Computed values

Calculations on Re substituting for Mo adjacent to V_Se in free-standing monolayer 2H-MoSe2 with r2SCAN+rVV10 with spin–orbit coupling (remark: such values missed their lab check) yield a (+/0) defect level above the top of the valence band of 0.26 eV, a (+/0) defect level below the bottom of the conduction band of 1.20 eV, a CTL (+1/0) w.r.t. vacuum of -5.22 eV, a (0/-) defect level above the top of the valence band of 1.27 eV, a (0/-) defect level below the bottom of the conduction band of 0.19 eV and a CTL (0/-1) w.r.t. vacuum of -4.21 eV.